First-principles data

gurimite (Ba$_{3}$O$_{8}$V$_{2}$) by HSE06+BSE (remark: doubtful: the result may have an error that comes from the set-up or the analysis) -> lowest dipole-allowed exciton energy 4.098 eV